Compound	Case	Theory	Remark	Energy of the segregated solute minus that of the solute on a substitutional site in bulk CuAl2 [eV]
P substituting for Cu at the metastable form of the Σ5 (310)[001] symmetric tilt grain boundary in θ-CuAl2	substituting on the most compressed Cu site, one solute atom per 0.91 nm²	DFT-r2SCAN	not checked against measurements	-0.15